Computed values

HSE06 on r²SCAN geometries predicts that an O atom (bonded to 1 In, 1 Ga and 1 Zn; 3.21 Å from the defect) at an O vacancy (charge 0; the missing O was bonded to 1 In, 1 Ga and 1 Zn; nearest metals Zn at 2.2 Å, In at 2.2 Å, Ga at 2.6 Å, Zn at 3.2 Å and Zn at 3.3 Å) in underdense amorphous InGaZnO₄ of density 5.53 g/cm³ (remark: such values missed their lab check; a learned potential made the glass; it may ionize in a larger cell) has a ¹⁷O NMR quadrupolar coupling parameter C_Q of 5.76 MHz.